Task: estimate the RPBE ΔSCF on r2SCAN+rVV10 geometries result for a C atom (bonded to 2 O and C) of intact adsorbed CF3COOH on Cu(111) (clean surface) (coverage 1.14 per nm²) (remark: its lab check passed, but had no case like this).
Answer: C 1s core-level binding energy relative to EF (calibrated against one experimental peak) 287.57 eV

Task: estimate the RPBE//r2SCAN+rVV10 result for the reaction Cu(CO)* + 2 Cl* → Cu vacancy + CuCl2(CO)(g) at a top Cu atom (originally bonded to 4 Cl) on CuCl2 (001) (1.67 nm² cell) (remark: not checked against measurements; a lower magnetic state may exist; an electron also moves, which the equation doesn't show; its electronic state is in doubt).
Answer: ΔE_des of the etch product 0.61 eV

Task: estimate the vdW-DF2 result for Si(OEt)4 adsorbed on bare Rh(111) (coverage 1.01 per nm², intact) (remark: the same calculation in r2SCAN+rVV10 missed its lab check).
Answer: adsorbate binding energy Eb (more negative = stronger binding) -1.05 eV

Q: What does PBEsol give for β-NbPd3 (r2SCAN structure, axes c < a < b)?
A: The ρ₀λ product along a (constant mean free path approximation) is 9.79 ×10⁻¹⁶ Ω m², the (ρ₀λ)_b, constant mean free path is 59.1 ×10⁻¹⁶ Ω m², the ρλ along the c axis at constant λ is 33.7 ×10⁻¹⁶ Ω m² and the resistivity-mean free path product ρλ in the constant-λ approximation (from the orientationally averaged conductivity) is 20.2 ×10⁻¹⁶ Ω m².

Q: What does scalar-relativistic ωB97M-V give for a free pair of neutral hafnium and osmium atoms (lowest electronic state found, relative to the separate atoms) (remark: not checked against measurements; lacks spin-orbit coupling, which matters here)?
A: The energy relative to the separated atoms at R = 1.8 Å is -1.237 eV and the energy relative to the separated atoms at R = 2 Å is -3.299 eV.

Task: estimate the r2SCAN+rVV10 result for a Cl atom (bonded to Si, and to Ru of the surface; one of 2 alike) of intact adsorbed Si(nPr)Cl3 on Ru(0001) (clean surface) (coverage 0.99 per nm²) (remark: at best metastable, as a reacted form is lower).
Answer: Cl-Si bond distance 2.07 Å, bond length between adsorbate Cl and surface Ru 2.64 Å and vertical position with respect to the top non-H surface atom prior to adsorption 2.7 Å

Task: estimate the RPBE-D3//r2SCAN+rVV10 result for MeCHO adsorbed on hydroxylated monoclinic HfO2(-111), with 2.3 terminal OH and 2.3 bridging OH per nm² (coverage 0.76 per nm², intact) (remark: not checked against measurements; a bond of the surface opens).
Answer: adsorbate binding energy Eb (more negative = stronger binding) -0.94 eV

Task: estimate the ωB97M-V//ωB97X-D3(BJ) result for the gas-phase dissociation AlH(NH3)⁺ → AlH + NH3⁺ (remark: not checked against measurements).
Answer: dissociation energy D_0 4.01 eV

Task: estimate the r2SCAN+rVV10 result for interstitial O at the coincidence interface of Al-terminated θ-CuAl2(001) with two sheets of graphene (one solute atom per 1.08 nm², matched at 3:20 surface cells, rotated by 15°, graphene strained by 3.5% and -0.4%) (remark: not checked against measurements; an idealized interface, with no sites tried inside the graphene).
Answer: E_seg,min (bulk interstitial reference in CuAl2, negative = bound) -0.52 eV

Task: estimate the RPA+rSE@PBEsol//r2SCAN+rVV10 result for SiMe3Cl adsorbed on bare α-quartz SiO2(0001), closed by siloxane bridges (coverage 0.70 per nm², intact) (remark: not checked against measurements).
Answer: adsorbate binding energy Eb (more negative = stronger binding) -0.30 eV

Q: What does r2SCAN+rVV10 + spin-orbit coupling give for an adatom of Na on free-standing monolayer 1T-PtSe2 (remark: depends on the cell's size; such values missed their lab check)?
A: The (+1/0) donor level above the valence band is 0.93 eV, the (+1/0) donor level below the conduction band is 0.46 eV, the (+1/0) charge transition level relative to the vacuum level is -4.82 eV, the (0/-1) acceptor level above the valence band is 1.67 eV, the (0/-1) acceptor level below the conduction band is -0.27 eV and the (0/-1) charge transition level relative to the vacuum level is -4.09 eV.

Q: What does transition-state theory on RPBE//r2SCAN+rVV10 give for the reaction O-Hf(NEtMe)3* + H2O → O-Hf(NEtMe)2(OH)* + HNEtMe (co-reactant's ligand exchange; following O-H* + Hf(NEtMe)4 → O-Hf(NEtMe)3* + HNEtMe; the grafted Hf is bonded to one O and one OH of the surface) on hydroxylated h-La2O3(0001) with 10.0 OH/nm² (1.20 nm² cell) (remark: r2SCAN+rVV10 missed its lab check on barriers; the barrier may be largely the molecule's release from another site)?
A: The log10(rate/s⁻¹) per free site from the gas at 1 Torr, 400 °C is 0.5, the log10 of the rate constant in s⁻¹ from the adsorbed state at 100 °C is 7.9, the log10 of the rate constant in s⁻¹ from the adsorbed state at 200 °C is 8.9 and the log10 of the rate constant in s⁻¹ from the adsorbed state at 300 °C is 9.6.

Task: estimate the r2SCAN result for an In atom (with a share of the trapped electrons; neighbours O at 2.06 and 2.15 Å; H at 1.89 Å; nearest metal In at 2.76 Å; 1.55 Å from the defect) at an O vacancy holding one H (charge -1; as H on metal; the missing O was bonded to 2 In and 2 Zn; nearest metals In at 1.5 Å, In at 2.1 Å, Zn at 2.5 Å, Zn at 2.6 Å and Ga at 3.9 Å) in amorphous InGaZnO4 of low density (5.24 g/cm³) (remark: such values missed their lab check, which had only other elements; a learned potential made the glass; metals trap two of the electrons, and in HSE06 such forms are almost never as stable as charge +1).
Answer: ¹¹⁵In quadrupole coupling C_Q (eQV_zz/h) -305 MHz and ηQ 0.27

Task: estimate the HSE06-D3(BJ)//r2SCAN+rVV10 result for the reaction C6H6O3P* + H* → PhPO3H2 at a full inhibitor layer of phenylphosphonic acid (bound by PhPO3H2 + OH* → PC6H6O3* + H2O; 3.6 per nm²) on a-Al2O3 (7.2 OH/nm²) (1.11 nm² cell) (remark: r2SCAN+rVV10 missed its lab check on layers' densities and losses; one patch of a glass that a learned potential made; the saddle may be that of another motion; the slab has a lower form).
Answer: barrier height 1.74 eV

Q: What does r2SCAN give for an O atom (bonded to 3 Ga; 2.56 Å from the defect) at an O vacancy (charge 0; the missing O was bonded to 3 Ga; nearest metals Ga at 1.5 Å, Ga at 1.7 Å, Ga at 2.0 Å, Ga at 2.8 Å and Ga at 3.1 Å) in amorphous Ga2O3 (remark: such values missed their lab check; a learned potential made the glass)?
A: The oxygen-17 quadrupolar coupling C_Q is 6.79 MHz and the ηQ is 0.25.

Task: estimate the B2GP-PLYP-D3(BJ)//ωB97X-D3(BJ) result for gaseous ZrMeF2 (name: difluoro(methyl)zirconium) (remark: not checked against measurements).
Answer: vertical ionization energy 7.60 eV, adiabatic ionisation energy 7.29 eV, EA (vertical) 0.75 eV, adiabatic electron affinity 0.83 eV and anion VDE 0.85 eV

Task: estimate the HSE06 result for the Ni interstitial (Ni_i) in gallium nitride (GaN) (net spin 2 μB at charge +2 and 1 μB at charge +1).
Answer: configuration-coordinate difference ΔQ between the q = +2 and q = +1 equilibrium geometries 4.78 amu^½ Å and ΔR_max between charge states +2 and +1 0.49 Å

Task: estimate the r2SCAN result for Au substituting for Si at the Σ5 (210)[001] symmetric tilt grain boundary in diamond-cubic Si (most stable site, charge 0, one solute atom per 0.99 nm²).
Answer: d_min(Au-Si) at the Au solute 2.38 Å, net Bader charge of the Au solute -1.19 e, Hirshfeld magnetic moment on the Au solute atom 0.17 μB and Voronoi cell volume of the Au solute 21.7 Å³

Q: What does r2SCAN-D4//PBE0-D3(BJ) give for the gas-phase reaction TiCp2H2 → TiCp2H + H (remark: not checked against measurements)?
A: The DH_298 (bond dissociation enthalpy) is 228.9 kJ/mol.

Q: What does r2SCAN give for W (Im-3m, No. 229) (in shear on (112) along [11-1], other stresses relaxed)?
A: The strain normal to the shear plane at 1.4% shear strain is 0.1 %, the strain normal to the shear plane at 3.5% shear strain is 0.2 %, the strain normal to the shear plane at 7% shear strain is 0.7 %, the strain normal to the shear plane at 10.5% shear strain is 1.5 %, the strain normal to the shear plane at 14% shear strain is 2.4 % and the strain normal to the shear plane at 17.5% shear strain is 3.2 %.

Task: estimate the r2SCAN+rVV10 result for wurtzite GaN with Lu on 8.33% of the cation sites ((0001) film at -1% biaxial strain, one quasi-random Ga44Lu4N48 cell, lowest unconstrained path found for polarization reversal in 48 formula units) (remark: not checked against measurements).
Answer: activation barrier for ferroelectric switching 112.2 meV per formula unit

Task: estimate the B3LYP-D4/C-PCM result for the second transition state in the aqueous cleavage of the Si-H bond of Si(SiH3)3-H (a cluster model of silicon) by water (helped by HF) (3 further explicit waters, etchant at 1 mol/L, associative path; at this point: Si-H breaks and H transfer).
Answer: d(Si–H) for the bond to the leaving group 1.779 Å and imaginary-mode frequency νi (magnitude) 412 1/cm

Task: estimate the binary-encounter-Bethe (BEB) theory on Hartree-Fock orbitals with an ωB97M-V threshold result for gaseous TiCl3(OMe) (name: trichloro(methoxo)titanium) (remark: not checked against measurements; Hartree-Fock's electronic state may differ from DFT's).
Answer: electron-impact TICS at 100 eV 15.4 Å², electron-impact TICS at 200 eV 12.4 Å², electron-impact TICS at 500 eV 7.32 Å² and electron-impact TICS at 1000 eV 4.45 Å²

Task: estimate the r2SCAN with semicore states result for an O atom (bonded to 3 In at 2.09 to 2.14 Å) in In-Zn-O in the amorphous phase (In:Zn at. ratio 2:1) (defect-free, quenched sample 2) (remark: such values missed their lab check; a learned potential made the glass).
Answer: oxygen-17 quadrupolar coupling C_Q 5.58 MHz